DFT results

With DFT-PBEsol, we obtain for GeSiN2O (space group Cm) ((100) biaxial strain, ε = -2.25%) a minimum optical phonon frequency ω_min at the Γ point (imaginary modes negative) of 210.1 cm^-1, a relative permittivity εr (electronic contribution, averaged over directions) of 3.759 and an orientationally averaged refractive index in the long-wavelength limit of 1.939.